F6KOsTl (C2, no. 5) by r2SCAN shifted to the HSE06 gap -> refractive index at 589 nm for light polarized at 30° to a 1.60, principal index of refraction at λ = 589 nm with vibration direction 28° from c 1.60, refractive index along the b axis at 589 nm 1.62
Ba2ClN (R3m, no. 160) by r2SCAN+rVV10 -> energy separation between the two highest valence bands 0.09 eV
CsF6TiV (Imma, no. 74) by r2SCAN+U -> m*_DOS (electrons) 6.2 m_e, effective density of states at the conduction band edge at room temperature 3.9e+20 per cm³, energy offset of the next same-spin conduction band 0.12 eV, energy separation to the opposite-spin conduction band minimum 0.71 eV, hole mass 5.6 m_e, valence-band density-of-states effective mass 4.2 m_e
eta-Ta2N3 (Pnma) by HSE06 -> computed VBM–CBM gap 0.00 eV
Ir5Zn2GeB2 (P4/mbm) by r²SCAN -> absorption cross section per unit volume of a small sphere in water from 400 to 700 nm 12 μm²/μm³, absorption cross section per unit volume of a small sphere in water from 700 to 1350 nm 6.2 μm²/μm³
Au5InSb (P4/mmm, no. 123) by r²SCAN -> ρλ along the worst axis 13.0 ×10⁻¹⁶ Ω m²
NpPN (Cmcm) by r²SCAN -> computed E_g^SOC 0.00 eV
CsEr5S8 (C2/m) by r2SCAN+rVV10 -> m*_DOS (electrons) 0.84 m_e, effective density of states at the conduction band edge at room temperature 1.9e+19 per cm³, CB1–CB2 separation 0.44 eV, hole mass 1.3 m_e, valence-band density-of-states effective mass 2.0 m_e, valence band effective density of states N_v at room temperature 6.9e+19 per cm³
CeRh2B2C (I4/mmm) by r²SCAN -> V_zz at the Rh nucleus 17.1 ×10²¹ V/m², electric field gradient asymmetry η at the rhodium nucleus 0.00, V_zz at the B nucleus -1.40 ×10²¹ V/m², electric field gradient asymmetry η at the boron nucleus 0.00, B quadrupolar coupling constant C_Q (absolute value) 1.37 MHz, highest B NQR frequency 0.685 MHz
K3Pm2Te6Tm (C2/m, no. 12) by r2SCAN+rVV10 -> a-axis hole effective mass 0.38 m_e, hole effective mass along b 0.38 m_e, effective hole mass along the ab-plane normal 2.2 m_e
Ba3DyPu2O9 (P-3m1) by HSE06 (remark: 4f levels left out) -> computed direct band gap 2.43 eV
AlNi9Sb2 (P4/mmm, no. 123) by r²SCAN -> Sb 5p orbital occupancy per atom 3.5, Sb 5p-band center vs. E_F (occupied states) -5.59 eV
Co3Ga (Immm, no. 71) by r²SCAN -> perceptual lightness L* 78, a* 3, CIE 1976 b* coordinate 7, C* value in CIELAB color space 7
Ca9Co4O24Y3 (P1, no. 1) by r2SCAN+U -> hole mass 28° off the (010) normal 7.8 m_e, hole effective mass along a direction 6° from [011] 17 m_e, effective hole mass along a direction 5° from the a axis 25 m_e
Cu5Ga2Zn2 (C2/m, no. 12) by r²SCAN -> interband ε_2 at 0.5 eV 90, interband ε_2 at 0.75 eV 64, interband ε_2 at 1 eV 38, interband ε_2 at 1.25 eV 24, interband ε_2 at 1.5 eV 17, interband ε_2 at 2 eV 10
Ag5Ca6Ir (Cmmm, no. 65) by r²SCAN -> unscreened Drude plasma frequency ħω_p 4.95 eV, lowest bare plasma energy over all polarisations 4.83 eV, lowest-energy plasmon 10.53 eV, plasmonic figure of merit −ε′/ε″ at 633 nm 0.82, fraction of incident sunlight absorbed by an opaque specimen 32 %, fraction of daylight transmitted by a 10-nm-thick film 44 %
Cu2Ga2Mg7 (C2/m, no. 12) by r²SCAN -> ρλ along the worst axis 16.8 ×10⁻¹⁶ Ω m²
Ag4La3Si2 (C2/m, no. 12) by r²SCAN -> plasma frequency 2.58 eV, square root of the mean-square Fermi velocity 4.66 ×10⁵ m/s, ρ_0 × λ 37.3 ×10⁻¹⁶ Ω m², minimum plasma energy ħω_p 1.88 eV, max. plasma freq. 2.87 eV, ρλ along the most favorable axis 31.0 ×10⁻¹⁶ Ω m²
InSe3Y (R3m, no. 160) by r2SCAN + SOC -> valence-band split-off energy 0.37 eV, spin-orbit-induced spin splitting in the valence band 0.00 meV, magnitude of the conduction-band spin splitting 10 meV, k-linear conduction-band spin-splitting coefficient 0.38 eV Å
Al4Pt2V (R-3m, no. 166) by r²SCAN -> stiffness coefficient c11 295 GPa, stiffness coefficient c12 109 GPa, stiffness coefficient c13 81.8 GPa, stiffness coefficient c33 298 GPa, stiffness coefficient c44 72.5 GPa, stiffness coefficient c14 -13.5 GPa
Ge4Ni3Y2 (Cmce, no. 64) by r²SCAN -> optical reflectivity R at 450 nm 46 %, optical reflectivity R at 550 nm 49 %, optical reflectivity R at 633 nm 56 %, optical reflectivity R at 650 nm 57 %
C4H12N4O6 (C2/c, no. 15) by r2SCAN+rVV10 -> stiffness coefficient c11 42.3 GPa, stiffness coefficient c12 18.5 GPa, stiffness coefficient c13 8.7 GPa, stiffness coefficient c22 37.5 GPa, stiffness coefficient c23 15.9 GPa, stiffness coefficient c33 20.5 GPa
Tl2MoF5 (C2/c) by r2SCAN+U -> average spin moment per Mo atom including induced moments 3 Bohr magnetons
Ba6F26Ni7 (Immm, no. 71) by r2SCAN+U -> Ba 5p orbital occupancy per atom 5.9, normalized first moment of the occupied Ba 5p projected density of states about the VBM -9.92 eV, Ni 3d orbital occupancy per atom 8.1, normalized first moment of the occupied Ni 3d projected density of states about the VBM -1.81 eV, F 2p orbital occupancy per atom 5.8, normalized first moment of the occupied F 2p projected density of states about the VBM -2.91 eV